Fe2CoPd9 (space group P4/mmm) | PBEsol+DMFT | largest screened d-shell local moment in the paramagnetic phase: 3.014 μB | maximum short-time (τ = 0) d-shell moment: 3.118 μB
tetragonal MoSi7C8 (space group I-4m2, no. 119), Bi_{Si} center (site 2 of 2), 1 out of 14 | PBEsol+DMFT | largest screened d-shell local moment in the paramagnetic phase: 1.307 μB | maximum short-time (τ = 0) d-shell moment: 2.075 μB
orthorhombic BaVS3 (space group Cmc21, no. 36) | PBEsol+DMFT | largest screened d-shell local moment in the paramagnetic phase: 0.716 μB | maximum short-time (τ = 0) d-shell moment: 1.842 μB | ratio of the quasiparticle effective mass to the band mass: 1.687
Hf2Co6B, (111) film, about 9 Å thick (on the ordered crystal's own axes), with Ir for the outermost Co | PBEsol+DMFT | largest screened d-shell local moment in the paramagnetic phase: 0.324 μB | maximum short-time (τ = 0) d-shell moment: 1.436 μB | ratio of the quasiparticle effective mass to the band mass: 1.399
monoclinic AlPtPd2 (space group C2/m, no. 12) | PBEsol+DMFT | largest screened d-shell local moment in the paramagnetic phase: 0.045 μB | maximum short-time (τ = 0) d-shell moment: 0.734 μB | ratio of the quasiparticle effective mass to the band mass: 1.040
tetragonal Ta2RuRhCo2Al2 (space group P-4m2, no. 115) | PBEsol+DMFT | largest screened d-shell local moment in the paramagnetic phase: 0.691 μB | maximum short-time (τ = 0) d-shell moment: 1.513 μB | ratio of the quasiparticle effective mass to the band mass: 1.947
MnTe (space group F-43m) | PBEsol+DMFT | largest screened d-shell local moment in the paramagnetic phase: 4.825 μB | maximum short-time (τ = 0) d-shell moment: 4.843 μB
tetragonal WMn2Si (space group P4/mmm, no. 123), Vac_{Si}^0 center, 32-atom simulation cell | PBEsol+DMFT | largest screened d-shell local moment in the paramagnetic phase: 0.469 μB | maximum short-time (τ = 0) d-shell moment: 1.921 μB
rhombohedral Mg2VIn3S8 (space group R-3m, no. 166), neutral interstitial vanadium, 28-atom simulation cell | PBEsol+DMFT | largest screened d-shell local moment in the paramagnetic phase: 2.848 μB | maximum short-time (τ = 0) d-shell moment: 3.011 μB
tetragonal La2MnPt3As4 (space group P-4m2, no. 115), Pt_{As}^0 center (site 3 of 3), 30-atom simulation cell | PBEsol+DMFT (remark: not the ground state) | largest screened d-shell local moment in the paramagnetic phase: 3.603 μB | maximum short-time (τ = 0) d-shell moment: 3.737 μB
monoclinic VSn2TaSe8 (space group P2/m, no. 10), Te_{Se} center (next to 1 Sn and 2 Ta), 1 out of 16 | PBEsol+DMFT (remark: doubtful: the cells may differ in a second way, such as a distortion that only some of them made, so their differences needn't come from the stated change) | largest screened d-shell local moment in the paramagnetic phase: 1.522 μB | maximum short-time (τ = 0) d-shell moment: 2.211 μB
hexagonal MgNiP (space group P63/mmc, no. 194) | PBEsol+DMFT | largest screened d-shell local moment in the paramagnetic phase: 0.068 μB | maximum short-time (τ = 0) d-shell moment: 0.941 μB
B-V2O5 | PBEsol+DMFT | largest screened d-shell local moment in the paramagnetic phase: 0.000 μB | maximum short-time (τ = 0) d-shell moment: 1.460 μB
hexagonal FeB4 (space group P63/mmc, no. 194) | PBEsol+DMFT | largest screened d-shell local moment in the paramagnetic phase: 0.401 μB | maximum short-time (τ = 0) d-shell moment: 1.722 μB | ratio of the quasiparticle effective mass to the band mass: 1.551
orthorhombic CaMg4Ir (space group Pmma, no. 51), Co_{Ir} center, 1 out of 4 | PBEsol+DMFT | largest screened d-shell local moment in the paramagnetic phase: 0.268 μB | maximum short-time (τ = 0) d-shell moment: 1.271 μB
tetragonal Ba2Cu2CoO2S2 (space group I4/mmm, no. 139), Vac_{Co}^0 center, 36-atom simulation cell | PBEsol+DMFT | largest screened d-shell local moment in the paramagnetic phase: 2.546 μB | maximum short-time (τ = 0) d-shell moment: 2.637 μB
V4Au2CN (space group P-3m1) | PBEsol+DMFT | largest screened d-shell local moment in the paramagnetic phase: 0.194 μB | maximum short-time (τ = 0) d-shell moment: 1.853 μB
cubic Fe11Si5 (space group Pm-3m, no. 221), Ge_{Fe} center (next to 8 Fe), 1 out of 22 | PBEsol+DMFT | largest screened d-shell local moment in the paramagnetic phase: 2.373 μB | maximum short-time (τ = 0) d-shell moment: 2.626 μB
FeIr2Zn (space group P4/mmm), Pt substituting for Ir, 1 in 16 | PBEsol+DMFT | largest screened d-shell local moment in the paramagnetic phase: 1.450 μB | maximum short-time (τ = 0) d-shell moment: 2.212 μB
Mn2AuN (space group R-3m), (11-20) surface, 4.3 Å film | PBEsol+DMFT | largest screened d-shell local moment in the paramagnetic phase: 3.709 μB | maximum short-time (τ = 0) d-shell moment: 3.862 μB
tetragonal MnFe3Ni (space group I4mm, no. 107) | PBEsol+DMFT | largest screened d-shell local moment in the paramagnetic phase: 2.024 μB | maximum short-time (τ = 0) d-shell moment: 2.547 μB
tetragonal SrFe2PAs (space group I4mm, no. 107), Vac_{Sr}^0 center, 25-atom simulation cell | PBEsol+DMFT | largest screened d-shell local moment in the paramagnetic phase: 0.341 μB | maximum short-time (τ = 0) d-shell moment: 1.766 μB
monoclinic PtNiSb4 (space group P2/m, no. 10), (110)-oriented surface, 6.3 Å thick layer | PBEsol+DMFT | largest screened d-shell local moment in the paramagnetic phase: 0.000 μB | maximum short-time (τ = 0) d-shell moment: 0.955 μB
Ruddlesden-Popper K3Ni2F7, Cs_{K} center (9-fold site), 1 out of 6 | PBEsol+DMFT (remark: not the ground state) | largest screened d-shell local moment in the paramagnetic phase: 1.931 μB | maximum short-time (τ = 0) d-shell moment: 1.948 μB
hexagonal Ni7Ge (space group P-6m2, no. 187), Co_{Ni} center (site 1 of 3), Co doping level: 7.14% | PBEsol+DMFT | largest screened d-shell local moment in the paramagnetic phase: 1.219 μB | maximum short-time (τ = 0) d-shell moment: 1.734 μB
tetragonal MgSc2Co (space group P4/mmm, no. 123), (110)-oriented surface, 4.4 Å thick layer | PBEsol+DMFT | largest screened d-shell local moment in the paramagnetic phase: 0.088 μB | maximum short-time (τ = 0) d-shell moment: 1.409 μB | ratio of the quasiparticle effective mass to the band mass: 1.049
CrSnS2 (space group P-1), N substituting for S, 1 in 16 | PBEsol+DMFT | largest screened d-shell local moment in the paramagnetic phase: 2.105 μB | maximum short-time (τ = 0) d-shell moment: 2.649 μB
RuIrO4 (space group I41md), (110) surface, 11.2 Å film | PBEsol+DMFT | largest screened d-shell local moment in the paramagnetic phase: 0.609 μB | maximum short-time (τ = 0) d-shell moment: 1.690 μB | ratio of the quasiparticle effective mass to the band mass: 1.237
rhombohedral Ta4Cr3C7 (space group R3, no. 146), Hf_{Ta} center (site 1 of 2), 1 out of 8 | PBEsol+DMFT | largest screened d-shell local moment in the paramagnetic phase: 1.668 μB | maximum short-time (τ = 0) d-shell moment: 2.432 μB
hexagonal CuAuO2 (space group P63/mmc, no. 194), (10-10)-oriented surface, 7.7 Å thick layer | PBEsol+DMFT | largest screened d-shell local moment in the paramagnetic phase: 0.274 μB | maximum short-time (τ = 0) d-shell moment: 0.861 μB | ratio of the quasiparticle effective mass to the band mass: 1.553
Ir5Co9 (space group P3m1) | PBEsol+DMFT | largest screened d-shell local moment in the paramagnetic phase: 0.869 μB | maximum short-time (τ = 0) d-shell moment: 1.651 μB
TaNbW2 (space group F-43m) | PBEsol+DMFT | largest screened d-shell local moment in the paramagnetic phase: 0.071 μB | maximum short-time (τ = 0) d-shell moment: 1.709 μB